Simulation summary

SiO2(101) (α-cristobalite, 4.9 single silanols/nm²), reaction O-W(NtBu)2(NMe2)* + H2O + H2O → O-W(NtBu)2(OH)* + HNMe2 + H2O (co-reactant's ligand exchange; following O-H* + W(NtBu)2(NMe2)2 → O-W(NtBu)2(NMe2)* + HNMe2; the grafted W is bonded to one O of the surface), lateral cell size 1.63 nm² by r2SCAN+rVV10 => H-O distance at the transition state (a bond that the reaction forms) 1.45 Å, H-N distance at the transition state (a bond that the reaction forms) 1.45 Å, W-O distance at the transition state (a bond that the reaction forms) 2.18 Å, O-H distance at the transition state (a bond that the reaction breaks, shorter of two) 1.05 Å, O-H distance at the transition state (a bond that the reaction breaks, longer of two) 1.10 Å, W-N distance at the transition state (a bond that the reaction breaks) 2.11 Å